Compound; Space group; Functional; Bulk elastic modulus [GPa]
As4Se3; R-3m; rev-vdW-DF2; 47
rhombohedral O3Te; R-3c, No. 167; PET-MAD-S 1.6 (machine-learned potential); 113